{"formula": "m-HfO2", "case": "S–vacancy defect pair (S_O–Vac_O), charge -1, spin 1/2, on the O site with 3 Hf at a mean 2.08 Å and the O site with 3 Hf at a mean 2.08 Å, about C1 symmetry, nucleus: O with 4 Hf at 2.14 to 2.26 Å, 2.14 Å from the atom with the most spin", "xc": "r²SCAN on HSE06 geometries", "remark": "this charge is never the stable one; in a test radical the isotropic part was over 25% off the all-electron value", "isotropic ¹⁷O HFCC [MHz]": -7.86, "¹⁷O dipolar hyperfine coupling T (A∥ = a_iso + 2T) [MHz]": -6.14}
{"formula": "α-Al2O3", "sg": "R-3c", "case": "Hf on Al's site next to N on O's site, charge -1, spin 1/2, about C1 symmetry, nucleus: O with 3 Al at 1.79 to 1.99 Å and 1 Hf at 2.08 Å, 2.08 Å from the atom with the most spin", "xc": "DD-PBE0 on HSE06 geometries", "isotropic ¹⁷O HFCC [MHz]": 2.12, "¹⁷O dipolar hyperfine coupling T (A∥ = a_iso + 2T) [MHz]": -5.76, "Voronoi atomic spin population ρ [electrons]": 0.071}
{"formula": "monoclinic ZrO2", "case": "Al–Ge defect pair (Al_Zr–Ge_Zr), charge 0, spin 1/2, about C1 symmetry, nucleus: O with 1 Ge at 1.80 Å and 2 Zr at 2.26 to 2.32 Å, 2.45 Å from the atom with the most spin", "xc": "DD-PBE0 on HSE06 geometries", "remark": "a lower, rearranged state exists", "isotropic ¹⁷O HFCC [MHz]": -27.1, "¹⁷O dipolar hyperfine coupling T (A∥ = a_iso + 2T) [MHz]": -21.1, "electric quadrupole interaction constant eQV_zz/h of O-17 [MHz]": -6.16, "Voronoi atomic spin population ρ [electrons]": 0.119}